{"compound": "IrSbTe", "space_group": "Pca21", "method": "optB88-vdW", "remark": "doubtful: it includes the strain energy of another functional's geometry", "formation energy [eV/atom]": -0.2}
{"compound": "LaGa2Ge2", "space_group": "P-3m1", "method": "optB88-vdW", "formation energy [eV/atom]": -0.4}
{"compound": "MgPt2In", "space_group": "I4/mmm", "method": "AM05+SOC", "remark": "doubtful: it includes the strain energy of another functional's geometry", "formation energy [eV/atom]": -0.6}
{"compound": "W2RuPt", "space_group": "Pmmm", "method": "optB88-vdW", "formation energy [eV/atom]": -0.1}